ωB97X-D3(BJ) gives gaseous YCl2(SH) (name: dichloro(sulfanyl)yttrium) a Hirshfeld charge on Y of 0.83 e, a Hirshfeld charge per Cl atom of -0.30 e and a Hirshfeld charge on the SH ligand of -0.24 e.

r²SCAN predicts that Si on In's site at the In core of the 30° Shockley partial in InP (F-43m) (Burgers vector 1/6⟨112⟩, line along ⟨110⟩, glide plane (111), core structure: glide set, with its core atoms paired along the line, one defect per 16.7 Å of line) has a Si nearest-neighbour distance at the dislocation core (q = +1) of 2.28 Å, a Löwdin charge on Si at the dislocation core in charge state +1 of 0.27 e, a distance from the dislocation core center to the most stable site, q = +1 of 0.8 Å and a Voronoi excess volume, before segregation, of its most favourable core site at charge +1 of 5.0 %.

optB88-vdW//rev-vdW-DF2 predicts that atomic Rh adsorbed on Rh(211) (remark: the same calculation in rev-vdW-DF2 missed its lab check) has a formation energy against Rh(s) of 0.38 eV.

r²SCAN predicts that one F atom replacing one O atom in a-InGaZnO4 at a reduced density of 5.24 g/cm³ (at an O site originally bonded to Ga at 1.87 Å, In at 2.11 Å, In at 2.15 Å) (remark: a learned potential made the glass; not checked against measurements; one site in one model; in a larger cell the conduction band may take its electrons) has a (+/-) defect level below the bottom of the conduction band of -0.82 eV.

ωB97M-V gives the gas-phase reaction Pb(OMe)2 → PbH(OMe) + HCHO a magnitude of the imaginary frequency at the transition state of 265 cm⁻¹, a transition-state C-H bond length (bond being broken) of 1.973 Å, a transition-state Pb-O bond length (bond being broken) of 2.471 Å and a forming Pb-H bond length in the transition state of 1.929 Å.

RPBE predicts that Ga2O3 (C2/m, #12) (β-gallia-type structure, axes b < c < a, β = 104°, in uniaxial strain normal to (100), lateral lattice held) has a tensile stress (true) at 1.2% extension of 2.17 GPa, a tensile stress (true) at 3% extension of 5.03 GPa, a tensile stress (true) at 4.5% extension of 6.98 GPa, a tensile stress (true) at 6% extension of 8.48 GPa, a tensile stress (true) at 7.5% extension of 8.99 GPa and a tensile stress (true) at 7.9% extension of 8.98 GPa.

ωB97M-V/SMD//B3LYP-D4 predicts that the 2nd Si-N scission intermediate (Si nitride model cluster: Si(NH2)F2-N(SiH3)2, etchant: H3PO4, solvent: water) (3 further explicit waters, etchant at 1 mol/L, associative path; at this point: adduct) has a Si–N(leaving group) Wiberg bond index of 0.79, an IAO atomic charge at the Si centre of 1.90 e, an IAO atomic charge on the departing N atom of -1.31 e and a WBI of the newly formed Si–O bond of 0.65.

harmonic transition-state theory on r2SCAN+rVV10//rev-vdW-DF2 predicts that CH3CH2C(a) → CH3CHC(a) + H(a) on the Mo(110) facet (remark: the same calculation in rev-vdW-DF2 missed its lab check on barriers) has a 200 °C forward rate constant, log10(k/s⁻¹) of 9.3, a 300 °C forward rate constant, log10(k/s⁻¹) of 9.9, a 400 °C forward rate constant, log10(k/s⁻¹) of 10.3 and a base-10 logarithm of the per-site reverse rate constant in s⁻¹ at 300 °C and unit coverages of 7.2.

r2SCAN molecular dynamics gives the recoil ejection of H from the surface of initially clean Ru(0001) surface with H at a coverage of 1.3 × 10¹⁴ cm⁻² (kick along the outward normal to the H atom, which has 3 H-Ru bonds to the surface and is outermost, 0.76 nm² cell at 0 K) (remark: not checked against measurements) an outward E_kin of H after escape (estimate for 3.067 eV recoil) of 0.07 eV and an outward E_kin of H after escape (estimate for 4.483 eV recoil) of 1.49 eV.

PBEsol ΔSCF on r2SCAN+rVV10 geometries gives a surface Ni atom (bonded to H and 5 Si, and to Si of the adsorbate; 0.2 Å above the adsorbate-free surface's top heavy atom) beside intact adsorbed SiH3 on pristine (010) facet of Pnma NiSi (smallest lattice constant b) (coverage 0.89 per nm²) (remark: its lab check passed, but had no case like this; the thin slab distorts; the surface is metastable, as it has a lower form; its calibration, in a metal, may not carry over; at best metastable, as a reacted form is lower) a Ni 2p3/2 core-level binding energy relative to EF (calibrated against one experimental peak) of 853.15 eV.

r2SCAN on r2SCAN+rVV10 geometries gives the adsorbed product of the step MoO2Cl2 → MoO2Cl* + Cl* on bare Al(111) (coverage 0.91 per nm²) (remark: not fully relaxed in its magnetic state; the product may have lower forms) a work function Φ of the adsorbate/substrate system of 5.05 eV.

transition-state theory on r2SCAN+rVV10 predicts that the reaction [C6H5N]H* + MoO2Cl2 → [C6H5N]MoO2Cl* + HCl at a full inhibitor layer of aniline (bound by aniline → C6H6N* + H*; 1.4 per nm²) on dried a-SiO2 with strained, exposed Si sites and 1.4 free OH/nm² (1.45 nm² cell, gas at 10 Pa) (remark: not checked against measurements; one patch of a glass that a learned potential made; the slab has a lower form; with estimated vibrations) has a log10 of the net rate per site in s⁻¹ at 250 °C, ignoring competing reactions of -6.3, a log10 of the net rate per site in s⁻¹ at 400 °C, ignoring competing reactions of -5.2 and a log10 of the net rate per site in s⁻¹ at 550 °C, ignoring competing reactions of -4.4.

r²SCAN predicts that an O atom (bonded to 2 In and 1 Ga; 2.79 Å from the defect) at an O vacancy holding one H (charge +1; as H on metal; the missing O was bonded to 2 In and 1 Ga; nearest metals In at 2.0 Å, In at 2.1 Å, Ga at 2.8 Å, In at 3.1 Å and Ga at 3.2 Å) in amorphous In-Ga-O with In:Ga = 2:1 (remark: not checked against measurements; a learned potential made the glass; includes a lasting rearrangement of the glass; without the cell's charged background, about 0.2 eV higher per unit of positive charge; with the core hole its sign may differ) has an initial-state contribution to the O 1s binding energy shift from the average over O atoms in the defect-free film of 0.08 eV and an initial-state oxygen 1s core-electron binding energy minus that of the same atom without the defect of -0.01 eV.

optB88-vdW//r2SCAN+rVV10 predicts that tetrakis(dimethylamido)hafnium adsorbed on a full inhibitor layer of butylamine (bound by BuNH2 → C4H10N* + ½ H2; 6.1 per nm²) on bare W(110) (1.48 nm² cell) (remark: not checked against measurements) has a molecular adsorption energy (negative if bound) of -0.78 eV.

ωB97X-D3(BJ) gives the transition state of the gas-phase ligand exchange Rh(C2H4)2Cp + Al(CH3)3 → Rh(C2H4)2(CH3) + Al(CH3)2Cp (singlet path, step 1 of 2) a scissile Rh–C bond distance of 2.22 Å, a Mayer bond order (MBO) of the Rh–C bond cleaved during the reaction of 1.14, a scissile Al–C bond distance of 1.99 Å, a Mayer bond order (MBO) of the Al–C bond cleaved during the reaction of 0.94, a r_Rh–C (bond formed during the reaction) of 2.88 Å and a MBO(Rh–C) for the bond formed during the reaction of 0.13.

PBE0-D3(BJ) predicts that the gas-phase reaction [Zr(SH)4]2 → 2 Zr(SH)4 (remark: not checked against measurements) has a dissociation enthalpy (T = 298 K) of 148.2 kJ/mol and a ΔrS(298 K, 1 bar) of 221 J/(mol K).